DFT results

r2SCAN+rVV10 run on orthorhombic EuYAuTe₃ [#63] finished: electron DOS effective mass = 0.55 m0, effective density of states in the conduction band at 300 K = 1e+19 cm^-3, separation between the lowest conduction band and the next one of the same spin = 0.08 eV, energy separation to the opposite-spin conduction band minimum = 0.14 eV, effective mass of holes = 6.8 m0, DOS effective mass m*_DOS (holes) = 4.4 m0
DFT-r2SCAN run on tetragonal Mn₂FeGe₅ [#118] finished: Bader partial charge averaged over Mn sites = 0.41 e, Bader partial charge averaged over Fe sites = 0.17 e, Bader partial charge averaged over Ge sites = -0.20 e
DFT-r2SCAN run on tetragonal La₂Ir [#136] finished: reflection dip wavelength λ_dip = 510 nm, reflectivity at the bottom of the spectral dip = 32 %
r2SCAN+rVV10 run on tetragonal NH₄AlF₄ [#135] finished: Bader partial charge averaged over N sites = -1.17 e, Bader partial charge averaged over H sites = 0.51 e, Bader partial charge averaged over Al sites = 2.65 e, Bader partial charge averaged over F sites = -0.88 e
r2SCAN + spin-orbit coupling run on monoclinic TlSr₂SbO₆ [#14] finished: valence-band spin splitting = 0.00 meV, spin-splitting coefficient αVB = 0.00 eV Å, spin splitting of the conduction band = 0.00 meV, linear spin-splitting coefficient of the conduction band = 0.00 eV Å
DFT-r2SCAN run on hexagonal Hf₆NiGe₂ [#189] finished: unscreened Drude ħω_p = 3.51 eV, smallest principal Drude plasma energy ħω_p = 2.12 eV, first (lowest) plasmon energy = 18.49 eV, −ε1/ε2 at 633 nm = 0.02, fraction of incident sunlight absorbed by an opaque specimen = 45 %, luminous transmittance of a 10 nm thick film = 25 %
DFT-r2SCAN run on tetragonal Sr₂CoN₂ [#139] finished: paramagnetic Curie–Weiss temperature = -33 K
r2SCAN+rVV10 run on monoclinic BaPbHgO₂Br₂ [#8] finished: shear modulus = 16.5 GPa, modulus of elasticity = 43.3 GPa, Poisson ratio (ν) = 0.31, ρ = 7.13 g cm⁻³, K = 37.6 GPa, universal elastic anisotropy (AU) = 0.52
DFT-r2SCAN run on tetragonal Pt₈As [#139] finished: partial DOS of Pt 5d states at EF per eV and Pt atom = 1.07, partial DOS of As 4s states at EF per eV and As atom = 0.065, partial DOS of As 4p states at EF per eV and As atom = 0.14
DFT-r2SCAN run on tetragonal Sr₂Ni₃PtSb₄ [#115], 121Sb Mössbauer parameters finished: ⟨δ⟩ relative to InSb = 0.89 mm/s
DFT-r2SCAN run on orthorhombic CaPd₆Au₆ [#71] finished: shortest Pd–Pd distance = 2.68 Å, dNN(Pd–Au) = 2.71 Å, dNN(Ca–Au) = 3.10 Å
DFT-r2SCAN run on tetragonal LaTcNiSi₂ [#119] finished: average volume of lanthanum atoms by Bader partitioning = 20.5 Å^3, average volume of technetium atoms by Bader partitioning = 19.2 Å^3, average volume of nickel atoms by Bader partitioning = 14.2 Å^3, average volume of silicon atoms by Bader partitioning = 16.4 Å^3